Ni(100) slab, initially bare, with S surface coverage of 16.7 atoms per square nanometre (periodic surface cell, 0.96 nm² in area) was studied in r2SCAN+rVV10 (remark: a rebuilt layer, which a real surface needn't reach; from a provisional projection; its electronic state is in doubt), where its ICOHP_avg,before of retained Ni–Ni back bonds for surface Ni that ends up bonded to 2 added S equals -1.02 eV and its mean ICOHP of remaining nickel–nickel back bonds after the modification at surface Ni attached to 2 added S equals -0.97 eV.